Simulation summary

r²SCAN gives Ti₄C₂Bi₂O in P3̄m1 a formation energy of -1.1 eV atom⁻¹.

r²SCAN gives a MgAg₆Al₂(013) slab in Immm a surface energy γ of 1.0 J m-2.